Simulation summary

When Pb_Al (5-fold site) in Al2AgPdLa (space group Cmme) (1-in-12 replacement) is calculated with DFT-PBEsol, the energy of substitution is 0.71 eV.
When a neutral Ta vacancy (site 1 of 2) in HfTa2NbC4 (space group Pmm2) (32-atom cell) is calculated with DFT-PBEsol (remark: doubtful), the mean density of states in a window of roughly ±0.4 eV centred on E_F is 0.267 states/eV per atom.
We ran DFT (LDA) on C substituting for P in Ba4GeP (space group P4/mmm) (1 in 4) (remark: doubtful: it includes the strain energy of another functional's geometry) and found that its energy of substitution is 3.97 eV.
We ran HSEsol on Au4Si (space group I-42m) and found that its mean density of states in a window of roughly ±0.2 eV centred on E_F is 0.086 states/eV per atom.
When Ta2SnO6 (space group C2/m) is calculated with HSE06+BSE, the binding energy E_bind of the lowest momentum-direct exciton is 0.553 eV, the E_opt (first bright exciton) is 3.249 eV and the index of refraction at 589 nm (excitons included) is 2.407. Experiment gives Ta2SnO6 (C2/c) a refractive index of 2.388 (at 589 nm, least principal value).
When Al2SiSe (space group I-42d) is calculated with DFT-HSE06, the unit cell dimension a is 5.695 Å, the lattice parameter c is 11.52 Å, the density is 2.864 g/cm3, the average nearest-neighbour interatomic distance is 2.444 Å and the average distance from Si to its 4 nearest neighbors is 2.412 Å.
We ran rVV10 on a free-standing 2D crystal of NdTe3 (space group Cmcm) (1 ML) (remark: doubtful) and found that its work function Φ is 5.23 eV.
We ran DFT-PBEsol on the (11-20) surface of Mo4InGeC2 (space group P-6m2) (4.7 Å film) and found that its work function Φ is 4.15 eV.
We ran DFT-HSE06 on Cu2USr2S5 (space group C2/m) and found that its magnetic moment per atom is 0.20 μB per atom.
When Ni2PtCo (space group I4/mmm) is calculated with DFT-HSE06 (remark: doubtful: it includes the strain energy of another functional's geometry), the ΔE_f is -0.21 eV/atom.
We ran DFT-HSE06 on P_C (site 1 of 4) in Ge7Si5C4 (space group P1) (1-in-8 replacement) and found that its mean density of states in a window of roughly ±0.4 eV centred on E_F is 0.116 states/eV per atom.
When the (100) surface of LaAg2Al2 (space group P4/nmm) (13.2 Å film) is calculated with DFT-r2SCAN, the mean density of states in a window of roughly ±0.2 eV centred on E_F is 0.661 states/eV per atom.
When the (100) surface of Cu2Ag7 (space group C2/m) (t_film = 17.3 Å) is calculated with HSE12s, the mean density of states in a window of roughly ±0.2 eV centred on E_F is 0.234 states/eV per atom.
We ran GAM on the (100) surface of Zn3Mg2S5 (space group I-4m2) (t_film = 3.9 Å) and found that its ionization energy is 6.44 eV.
When Hg3CdMgS5 (space group R3m) is calculated with HSEsol, the electron effective mass is 0.10 m0.
When AlTaY (space group P4/nmm) is calculated with DFT-PBEsol, the mean density of states in a window of roughly ±0.4 eV centred on E_F is 0.929 states/eV per atom.